Calculated properties

Crystal & Method & Remark & Site-to-site jump frequency per path along the easiest direction at 25 °C [s⁻¹] & Site-to-site jump frequency per path along the easiest direction at 100 °C [s⁻¹] & Site-to-site jump frequency per path along the easiest direction at 250 °C [s⁻¹] & Site-to-site jump frequency per path along the easiest direction at 400 °C [s⁻¹] \\
\hline
single Nb adatom on the Nb(100) surface & transition-state theory on PBEsol with r2SCAN+rVV10's prefactor & the same calculation in r2SCAN+rVV10 missed its lab check on barriers & 0.0064 & 6.0 & 15000 & 1.1e+06 \\